First-principles data

Crystal, Symmetry, Case, Functional, Remark, Result, observed
MgSiO3, Pmma, -, HSE06, -, calculated band-gap energy 5.83 eV, "MgSiO3 (enstatite, Pbca): band gap = 8.8 eV (300 K, normal-incidence specular reflectance)"
La2NiTcO6, P21/c, "double counting: following, bands: r2scan, kelvin: 600", "r2SCAN+DMFT at 600 K, paramagnetic", -, gap in the paramagnetic DMFT spectral function 1.2 eV; long-time μ_loc (DMFT) 2.61 μB; equal-time local moment from DMFT 2.84 μB, -
Sn2NbSiS6, P-1, -, r2SCAN+rVV10, -, ΔEf -0.77 eV per atom, -
Mg3Ta2N4, P2/m, -, r2SCAN, -, net spin moment 0.00 μ_B/atom, -
CdAlSbTe, R3m, "light: sun, lifetime: 1, gap: HSE06, bands: semilocal", "HSE06, with r2SCAN's spin-orbit correction", -, calculated band gap Eg in the photovoltaic cell 1.55 eV, -
TiNi4P2(211) slab, P42/mnm, -, r2SCAN, -, E_surf 1.80 J/m2, -
NdYFe2B2, P4mm, -, r2SCAN, 4f moments left out; the magnetic order is undecided, max. atomic moment 1.81 μB; μ_0M_s 0.39 T; Fermi-level spin polarization magnitude 26 %; energy of the lowest non-ferromagnetic order relative to the ferromagnetic state 2.3 meV per magnetic atom, -
V2CrFe3Si2, Pn-3m, -, r2SCAN, -, net spin moment 0.09 μ_B/atom, -
TbTiVN4, Pna21, -, r2SCAN+rVV10, -, mass density 5.74 g cm⁻³; formation energy ΔEcp relative to the most competing phases 24 meV atom⁻¹, -
Sr2YAlO5, Pbcm, -, r2SCAN+rVV10, -, calculated smallest direct gap 4.59 eV, -
Th5Co9Si11, I-4, -, r2SCAN, -, average volume per atom 15.8 A^3/atom, -
Li2GaMoO4, P2/c, -, r2SCAN+U, -, B0 121 GPa, -
InGeO, P21/m, -, r2SCAN, -, mass density 5.60 g cm⁻³; formation energy ΔEcp relative to the most competing phases 18 meV atom⁻¹; cohesive energy per atom 4.05 eV per atom, -
Mo6AgC, Cm, -, r2SCAN, -, net spin moment 0.00 μ_B/atom, -
CuPt3CrS5, C2/m, -, r2SCAN+rVV10, -, calculated smallest direct gap 0.74 eV, -
Li2MnN2(112) slab, P42/nmc, -, r2SCAN, -, work function Φ 2.82 eV, -
VCrGaN(001) slab, Pnma, -, r2SCAN, -, work function Φ 4.10 eV, -
Ba2Sr2MnFeWSbO12, P42, -, r2SCAN, -, ΔEf -2.52 eV per atom, -
CeOs2, P63/mmc, -, r2SCAN, -, elastic shear modulus 22 GPa; elastic modulus (E) 65 GPa, -
Fe4Co, I4/mmm, -, r2SCAN, -, net spin moment 2.48 μ_B/atom, -
Fe3Ga5O12, P-3m1, -, r2SCAN, -, mass density 5.68 g cm⁻³; formation energy ΔEcp relative to the most competing phases 105 meV atom⁻¹; cohesive energy per atom 4.95 eV per atom, -
GaTi4SbO12, Fdd2, -, r2SCANh, -, net spin moment 0.00 μ_B/atom, -
Y3ScSi3, Cc, -, r2SCAN, -, average volume per atom 22.4 A^3/atom, -
K4Sr8Nb5V7O36, I-4m2, -, r2SCAN, -, mass density 5.16 g cm⁻³; formation energy ΔEcp relative to the most competing phases 21 meV atom⁻¹; cohesive energy per atom 6.04 eV per atom, -